Simulation summary

Compound & Symmetry & Case & Method & Remark & E$_{form}$ [eV] \\
\hline
niobium tungsten sulfide NbWS$_{4}$ & R3m & neutral W on the Nb site (site 2 of 2), supercell size: 36 atoms, reference: pure elements & r2SCAN & doubtful: it includes the strain energy of another functional's geometry & 0.72 \\
lanthanum polonide & Fm$\bar{3}$m & neutral Po-site vacancy, 32-atom supercell, Po-rich conditions & BEEF-vdW & doubtful: it includes the strain energy of another functional's geometry & 3.40 \\
KSnFBr$_{2}$ & P2$_{1}$/m & neutral F self-interstitial, supercell size: 30 atoms, reference: pure elements & rVV10 & - & -1.46 \\
HfCuAl2 & P4/mmm & neutral Hf vacancy, 32-atom cell, from the pure elements & PBEsol & - & 2.54 \\
Y$_{6}$PSe$_{3}$S$_{2}$ & C2/m & neutral N at an interstitial site, supercell size: 36 atoms, reference: pure elements & r2SCAN & - & -0.41 \\
NaCaLuH6 & P-6 & neutral H vacancy (10-fold site), 27-atom cell, from the pure elements & r²SCAN+rVV10 & - & 1.45 \\
Pd$_{2}$AuSn$_{4}$ intermetallic & R$\bar{3}$m & neutral Sn-site vacancy (6-fold site), supercell size: 28 atoms, reference: pure elements & r2SCAN & - & 1.39 \\
ferroelectric alpha-potassium tetrabromozincate & - & neutral Br-site vacancy (site 4 of 4), supercell size: 28 atoms, reference: pure elements & PET-OMat-S (machine-learned potential) & - & 3.30 \\
indium gallium selenide InGa$_{3}$Se$_{4}$ & - & neutral Se-site vacancy (site 2 of 4) in a sheet, supercell size: 32 atoms, reference: pure elements & r2SCAN & - & 3.26 \\
gold indium antimonide Au$_{4}$In$_{2}$Sb & P2$_{1}$/m & neutral In on the Au site (10-fold site), supercell size: 28 atoms, reference: pure elements & HSE06 & doubtful: it includes the strain energy of another functional's geometry & -0.01 \\
NbIrCu$_{4}$ intermetallic & F$\bar{4}$3m & neutral Ir-site vacancy, supercell size: 24 atoms, reference: pure elements & SCAN+rVV10 & doubtful: it includes the strain energy of another functional's geometry & 3.73 \\
indium aluminum nitride InAl$_{2}$N$_{3}$ & R3 & neutral Al-site vacancy (site 2 of 2), supercell size: 24 atoms, reference: pure elements & LDA & doubtful: it includes the strain energy of another functional's geometry & 9.80 \\